Compound & System & Functional & Remark & Result \\
\hline
reaction Mo(PhEt)2* → Mo(PhEt)* + PhEt* on Mo(321) & PhEt: ethylbenzene & r2SCAN+rVV10//rev-vdW-DF2 & this method puts whole depositions too far uphill & reaction energy (each species adsorbed separately) -0.58 eV \\
dissociation of adsorbed CH2CH into adsorbed CH2C and H on Ni(111) & - & harmonic transition-state theory on optB88-vdW//rev-vdW-DF2 & the same calculation in rev-vdW-DF2 missed its lab check on barriers & log10 of the forward rate constant in s⁻¹ (200 °C) 10.5; log10 of the forward rate constant in s⁻¹ (300 °C) 11.0; log10 of the forward rate constant in s⁻¹ (400 °C) 11.3; log10 of the backward rate constant in s⁻¹ (300 °C, per site at unit coverages) 7.5 \\
amorphous Si3N4 with 4.3 F and 4.3 NH per nm² & butanethiol adsorbed, 1.16 nm² cell & transition-state theory on ωB97M-V//r2SCAN+rVV10 & not checked against measurements; one patch of a glass that a learned potential made; the slab has a lower form & Arrhenius activation energy of molecular desorption (250 °C) 0.66 eV; log10 of the rate constant of molecular desorption in s⁻¹ (150 °C) 8.9; log10 of the rate constant of molecular desorption in s⁻¹ (250 °C) 10.4; log10 of the rate constant of molecular desorption in s⁻¹ (350 °C) 11.4; log10 of the rate constant of molecular desorption in s⁻¹ (450 °C) 12.1 \\
a free-standing (211) film of 2 cation layers cut from antipolar orthorhombic (Pbca) Hf0.5Zr0.5O2 & indexed on a 10.0 × 5.2 × 5.1 Å cell, Hf and Zr in alternate planes, bare & r2SCAN+rVV10 & not checked against measurements; it may have no barrier to the lower form; only metastable & mean bond length in cation layer 1 (counted from the face with the higher vacuum level) 2.113 Å; mean bond length in cation layer 2 (counted from the face with the higher vacuum level) 2.115 Å \\
single gas-phase pair of neutral Ge and Re atoms & lowest electronic state found, relative to the separate atoms & scalar-relativistic MP2 & not checked against measurements & interaction energy (0.9 Å apart) 287.0 eV \\
a free-standing (11-20) film of 10 cation layers cut from wurtzite (P63mc) ZnO & with 1 × (O added as a peroxide) on each face per 29 Å² cell & r2SCAN+rVV10 & not checked against measurements & mean bond length in cation layer 1 (counted from the surface, mean of both faces) 1.933 Å; mean bond length in cation layer 2 (counted from the surface, mean of both faces) 1.961 Å; mean bond length in cation layer 3 (counted from the surface, mean of both faces) 1.965 Å; mean bond length in cation layer 4 (counted from the surface, mean of both faces) 1.969 Å; mean bond length in cation layer 5 (counted from the surface, mean of both faces) 1.968 Å \\
crystalline InAs (F-43m) containing 6.25 Be_In impurities per hundred In sites (1.1×10²¹ cm⁻³) & periodic array of neutral dopants, at the undoped r2SCAN+rVV10 lattice, no spin-orbit coupling & r2SCAN & the same calculation in HSE06 missed its lab check & calculated change in the band gap on doping (between the host-like band edges) 0.072 eV \\
interstitial H near the interface of monoclinic HfO2(001) on amorphous SiO2 & 6.3 Å into the amorphous SiO2 from interface 1, bonded to 1 O at charge +1, bonded to 1 Si at charge -1 & TASK & one site in one model; a metastable level in HSE06; its depth differs with its charge; the same calculation in HSE06 missed its lab check & transition level above valence band of monoclinic HfO2 (0/-1) 2.50 eV \\
hydroxylated α-Al2O3(0001), with 15.3 bridging OH per nm² & band of the O-H stretch of weakly hydrogen-bonded OH bonded to two Al (mixed with the O-H stretch of OH bonded to two Al; one mode per cell) at the reacting site after the step O-H* + SiH2Cl2 → O-SiH2Cl* + HCl, 1.4 nm² cell & r2SCAN+rVV10 & such values missed their lab check in r2SCAN+rVV10; the product may have lower forms & harmonic wavenumber 3795 cm-1; harmonic wavenumber with D in place of H 2763 cm-1 \\
the reaction HF* + O* → OH* + F* on Al-terminated θ-CuAl2(001) & - & RPBE//rev-vdW-DF2 & a lower minimum lies just before the saddle & activation barrier from the separately adsorbed reactants 0.44 eV \\
SiFN(CH3)2 on MnP-type RhSi(011), Si-terminated, in the b < a < c axis setting & - & rev-vdW-DF2 & - & shortest bond from adsorbate N to surface Si 1.97 Å; shortest bond from adsorbate Si to surface Rh 2.31 Å; shortest bond from adsorbate Si to surface Si 2.81 Å; C-N bond length within the adsorbate 1.49 Å; N-Si bond length within the adsorbate 1.91 Å; Si-F bond length within the adsorbate 1.62 Å \\
cyclo[CCHCHCHCH](ads) on NbSi2(10-12), Si-terminated & - & rev-vdW-DF2 & this method missed its lab check; the surface itself rearranges & formation energy (against CH4(g) and H2(g)) 5.04 eV \\